First-principles data

## gas-phase fragmentation of SiH2Br2⁺ to H⁺ and neutral SiHBr2
ωB97M-V//ωB97X-D3(BJ) results
remark: not checked against measurements
dissociation energy D_0: 6.97 eV

## the gas-phase dissociative electron attachment e⁻ + AuMe(NH3) → AuMe⁻ + NH3
ωB97M-V//ωB97X-D3(BJ) results
remark: not checked against measurements
thermochemical threshold Eth(0 K): 0.70 eV

## a-Si2N2O with NH2, OH and NH surface densities of 1.7, 3.4 and 3.4 nm⁻², band of the O-H stretch of OH bonded to Si (the lower in wavenumber of 2 such; one mode per cell), 1.2 nm² cell
r2SCAN+rVV10 results
remark: one small patch, and a learned potential made the glass
mean internuclear distance r of the bonds taking part in the stretch: 0.965 Å
Cartesian harmonic force constant k coupling the two atoms along their bond: 48.2 eV/Å²

## gas-phase reaction Ni(CO)3(PH3) → Ni(CO)2(PH3) + CO
PBE0-D3(BJ) results
remark: this method missed its lab check
BDE at 298 K: 122.0 kJ mol⁻¹
reaction entropy at 298 K and 1 bar: 164 J/(mol K)

## amorphous SiBCN with 8% H (modelled as Si28B24N54C8H10), reaction Si-C + HF → Si-F + H-C of one molecule with one Si-C bond, at one 1.9 Å bond picked for a low transition state, with the attacked Si bonded to 3 N and 1 C, and the leaving C to 2 B and 2 Si at angles of 91°, 109° and 118° to the bond
PBE0-D3(BJ) on r2SCAN+rVV10 geometries results
remark: the glass is a bond-switching model; this glass's gap and easiest reactions may be those of defects; the molecule splits at another bond first; the attacked bond doesn't fully break
theoretical band gap Eg of the simulation cell (Γ point, product): 4.32 eV

## vacant N site near the boundary between SiO2 and GaN(1-100), 1.8 Å into the GaN from interface 2, at a site bonded to 4 Ga
HSE results
remark: one site in one model; this method missed its lab check
Fermi contact coupling of 69Ga at the atom carrying the most spin, charge state 0: 1408.8 MHz

## D022 VNi3 (space group I4/mmm)
r²SCAN results
remark: not checked against measurements
(ħω_p,a)²: 15.0 eV²
c-axis Drude plasma energy squared: 15.5 eV²

## indium gallium oxide (amorphous, 1 In per 5 Ga), Ga atom (neighbours O at 1.87, 1.87, 1.88 and 1.96 Å; nearest metal Ga at 2.92 Å; 3.53 Å from the defect) at an O vacancy holding one H (charge 0; as H on metal; the missing O was bonded to 3 Ga; nearest metals Ga at 1.7 Å, Ga at 1.8 Å, Ga at 2.2 Å, Ga at 3.4 Å and Ga at 3.5 Å)
HSE06 on r2SCAN geometries results
remark: a learned potential made the glass; it may ionize in a larger cell; this form is never the stable one in HSE06
s contribution to the local spin moment in the PAW sphere: 0.033 electrons
p-electron spin moment of the atom within its PAW sphere: 0.033 electrons
d-projected spin population within the atomic PAW sphere: 0.011 electrons

## gas-phase ion-pair dissociation e⁻ + AlCl(NH3) → Al(NH3)⁺ + Cl⁻ + e⁻
r2SCAN-D4//ωB97X-D3(BJ) results
remark: not checked against measurements
thermochemical threshold Eth(0 K): 6.65 eV

## gas-phase formation of MoO2(CH3)I and Al(CH3)2I from MoO2I2 and Al(CH3)3 via ligand exchange
transition-state theory with Eckart tunneling on r2SCAN-D4//ωB97X-D3(BJ) results
remark: not checked against measurements; overstated, as the saddle lies below the reactants
log10(k∞/cm³ molecule⁻¹ s⁻¹) at 100 °C: -10.1
log10(k∞/cm³ molecule⁻¹ s⁻¹) at 200 °C: -11.2
log10(k∞/cm³ molecule⁻¹ s⁻¹) at 300 °C: -11.9
log10(k∞/cm³ molecule⁻¹ s⁻¹) at 400 °C: -12.4

## α-cristobalite SiO2(101) slab terminated by 4.9 single Si–OH groups per nm² of surface, etch step (*O)2SnF2 + HF(g) + H2O(g) → (*O)SnF3···*OH + H2O(g) (HF adding across the Sn-O back bond, with H2O as the proton's relay; once the site has reacted with 1 HF; Sn in place of the reacting Si atom; the site also has a dative bond to *OH), 1.63 nm² cell
r2SCAN+rVV10 results
remark: not checked against measurements
ΔE (separated reactants → separated products): -0.89 eV

## gaseous ZrCl2(NEt2)⁻, singlet, anion of: dichloro(diethylamido)zirconium
ωB97X-D3(BJ) results
Hirshfeld partial charge on zirconium: 0.03 e
min. signed Hirshfeld charge on one Cl atom: -0.35 e
highest Hirshfeld charge on any Cl atom: -0.34 e
Hirshfeld charge on the NEt2 ligand: -0.34 e